Compound  Space group  Functional  Remark  Hill-averaged shear modulus G_H [GPa]  Modulus of elasticity (Hill average) [GPa]  C11 [GPa]  C12 [GPa]  C13 [GPa]  C33 [GPa]
CuAu-I ordered In0.5Ga0.5As  P-4m2  PBE  doubtful  28.95  73.61  93.57  27.02  39.47  83.63